First-principles data

SrCaSnPbO6 (I-4) by SCAN (remark: doubtful: it includes the strain energy of another functional's geometry) -> E$_{mix}$ (ref. SrCaSn$_{2}$O$_{6}$ and SrCaPb$_{2}$O$_{6}$, both I$\bar{4}$2m) 5.730 meV/atom